{"formula": "amorphous InGaZnO4 of low density (4.75 g/cm³)", "case": "Zn atom (bonded to 4 O; 3.76 Å from the defect) at interstitial H (charge +1; as a hydroxyl; nearest metals Ga at 2.2 Å, Zn at 2.3 Å, Zn at 2.4 Å, In at 3.1 Å and Ga at 3.1 Å)", "xc": "r2SCAN", "remark": "not checked against measurements; a learned potential made the glass; includes a lasting rearrangement of the glass; without the cell's charged background, about 0.2 eV higher per unit of positive charge; with the core hole its sign may differ", "initial-state ΔBE(Zn 1s) vs. the Zn mean in the defect-free film [eV]": 0.22, "defect-induced initial-state shift in the Zn 1s binding energy of the same atom [eV]": 0.00}
{"formula": "In in place of one Cu atom in the top plane of the Cu(110) surface", "xc": "RPBE on rescaled rev-vdW-DF2 geometries", "remark": "the same calculation in rev-vdW-DF2 missed its lab check on pure metals", "E_subst for In replacing Cu, with μ(In) = E(InH3, gas) − (3/2)E(H2, gas) and μ(Cu) = E(solid Cu) per atom [eV]": -2.39, "segregation energy relative to the equivalent site 3.7 Å below the surface (negative if this site is favored) [eV]": -1.06}
{"formula": "aqueous Si(OH)3-C(SiH3)3 + HF2⁻ reaction (Si-C bond broken, SiC or SiCO cluster model)", "case": "microsolvated by 3 extra waters, 1 mol/L etchant, associative route", "xc": "r²SCAN-D4/SMD//B3LYP-D4", "remark": "this method missed its lab check; the change with temperature is unreliable", "log10 of the per-bond transition state theory rate in s⁻¹ at 80 °C in 1 M etchant": 0.9}
{"formula": "amorphous 2:2:1 indium-gallium-zinc oxide", "case": "In atom (bonded to 5 O at 2.09 to 2.27 Å), sample 6, generated by quenching, no defect introduced", "xc": "r2SCAN", "remark": "such values missed their lab check, which had only other elements; a learned potential made the glass", "¹¹⁵In quadrupolar coupling constant C_Q [MHz]": 171, "EFG tensor asymmetry": 0.83}
{"formula": "O vacancy that has trapped two H in amorphous In–Ga–Zn oxide of composition In:Ga:Zn = 3:1:2", "case": "mean across sites, EF at CBM, reservoirs ½O2 and ½H2", "xc": "HSE06 (relaxed in HSE06)", "remark": "a learned potential made the glass; not checked against measurements", "E^f (q = +2) [eV]": 2.15, "E^f (q = 0) [eV]": 3.85}
{"formula": "SiI2OC(CH3)(CHC(CH3)(O))* → acac* + SiI2* on the Si-terminated CoSi2(111) surface", "case": "acac: acetylacetonate", "xc": "rev-vdW-DF2", "length of the breaking O-Si bond in the transition state [angstrom]": 2.33, "modulus of the imaginary harmonic frequency of the transition structure on a rigid slab [1/cm]": 120, "net atomic Bader charges summed over the adsorbate in the transition state [e]": -0.85, "zero-point energy contribution to the forward activation barrier [eV]": -0.04}
{"formula": "α-quartz silica", "case": "F_{O}–Al_{Si} pair, charge +1, spin 1/2, about C1 symmetry, nucleus: O with 1 Si at 1.65 Å and 1 Al at 1.72 Å, with the most spin", "xc": "HSE06", "remark": "HSE06, which gave the structure, may spread the hole too far", "principal component of A(¹⁷O) with the smallest absolute value [MHz]": 44.9, "¹⁷O principal hyperfine coupling constant (middle by magnitude) [MHz]": 45.7, "largest-magnitude principal value of the ¹⁷O hyperfine tensor [MHz]": -185, "core contribution to the ¹⁷O Fermi contact term [MHz]": 64.5}
{"formula": "CH3CNCH adsorbed on Al/Ir-terminated IrAl(110)", "xc": "RPBE//rev-vdW-DF2", "remark": "the same calculation in rev-vdW-DF2 missed its lab check", "energy of formation from CH4(g), NH3(g) and H2(g) [eV]": 4.45}
{"formula": "a 4-atom Nb cluster on bare TiN(100)", "case": "unreacted with the surface", "xc": "PBEsol", "remark": "the same calculation in r2SCAN+rVV10 missed its lab check; a much lower form may have been missed", "energy of the heaped or upright form less the flat-lying form [eV]": 4.16}
{"formula": "Sc-substituted wurtzite GaN (45.8% cation-site substitution)", "case": "zero pressure, one Ga26Sc22N48 SQS", "xc": "r²SCAN+rVV10", "mass density ρ [g/cm^3]": 4.783, "effective IR-active phonon frequency for E ⊥ c [1/cm]": 537, "effective polar phonon frequency parallel to c [1/cm]": 444}
{"formula": "polar Pca2₁ phase of ZrO2 with 9.38 cat.% Ba and compensating vacancies on 4.69% of O sites", "case": "no applied stress, one quasirandom Zr29Ba3O61 supercell, lowest-energy route found for polarity inversion of 32 f.u., path unconstrained", "xc": "r²SCAN+rVV10", "remark": "the polar phase is strongly distorted; the saddle is unconfirmed", "VTS per cation [Å3]": 34.91, "theoretical electronic band gap (at the transition state) [eV]": 3.99}
{"formula": "the gas-phase dissociation IrH2Cl2 → IrHCl2 + H", "xc": "B2GP-PLYP-D3(BJ)//ωB97X-D3(BJ)", "remark": "not checked against measurements", "bond cleavage energy at 0 K [eV]": 2.72}